At the LAK on r2SCAN geometries level, a Ga atom (bonded to 4 O; to 5 O without the defect; 2.27 Å from the defect) at an O vacancy holding one H (charge +1; as H on metal; the missing O was bonded to 3 Ga; nearest metals Ga at 1.8 Å, Ga at 2.2 Å, Ga at 2.3 Å, Ga at 3.1 Å and Ga at 3.6 Å) in amorphous Ga₂O₃ (remark: such values missed their lab check; a learned potential made the glass) shows a ⁷¹Ga quadrupolar coupling constant C_Q of 18.3 MHz.
According to HSE06 on r2SCAN geometries, a Ga atom (neighbours O at 1.82, 1.84 and 1.87 Å; H at 1.58 Å; nearest metal Ga at 3.02 Å; 1.58 Å from the defect) at an O vacancy holding one H (charge +1; as H on metal; the missing O was bonded to 3 Ga; nearest metals Ga at 1.5 Å, Ga at 1.9 Å, Ga at 3.4 Å, Ga at 3.6 Å and Ga at 3.6 Å) in indium gallium oxide (amorphous, 1 In per 5 Ga) (remark: such values missed their lab check; a learned potential made the glass; includes a lasting rearrangement of the glass) has a ⁷¹Ga quadrupolar coupling constant C_Q of -16.0 MHz and an electric field gradient asymmetry parameter of 0.64.
At the LAK on r2SCAN geometries level, a Ga atom (bonded to 4 O; to 5 O without the defect; 3.47 Å from the defect) at interstitial H (charge +1; as a hydroxyl; nearest metals Zn at 2.4 Å, Zn at 2.5 Å, Ga at 2.6 Å, Zn at 2.7 Å and Ga at 3.0 Å) in gallium zinc oxide (amorphous, 2 Ga per 1 Zn) (remark: such values missed their lab check; a learned potential made the glass; includes a lasting rearrangement of the glass) shows a ⁷¹Ga quadrupolar coupling constant C_Q of -8.4 MHz.
According to LAK on r2SCAN geometries, a Ga atom (bonded to 4 O; 3.45 Å from the defect) at interstitial H (charge -1; as a hydroxyl; nearest metals Ga at 2.4 Å, Ga at 2.5 Å, In at 2.5 Å, Ga at 3.3 Å and Ga at 3.5 Å) in a-InGaZnO (In:Ga:Zn = 1:4:1) (remark: such values missed their lab check; a learned potential made the glass; the structure isn't a minimum in HSE06; metals trap two of the electrons, and in HSE06 such forms are almost never as stable as charge +1; includes a lasting rearrangement of the glass) has a ⁷¹Ga quadrupolar coupling constant C_Q of 7.1 MHz.
At the r2SCAN level, a Ga atom (neighbours O at 1.87, 1.88, 1.89 and 2.09 Å; H at 1.63 Å; nearest metal Ga at 2.65 Å; 1.63 Å from the defect) at an O vacancy holding one H (charge -1; as H on metal; the missing O was bonded to 2 Ga and 2 Zn; nearest metals Zn at 1.6 Å, Ga at 1.8 Å, Ga at 2.1 Å, Zn at 2.2 Å and Ga at 3.2 Å) in gallium zinc oxide (amorphous, 5 Ga per 1 Zn) (remark: such values missed their lab check; a learned potential made the glass; metals trap two of the electrons) shows a ⁷¹Ga quadrupolar coupling constant C_Q of -11.8 MHz and an electric field gradient asymmetry parameter of 0.57.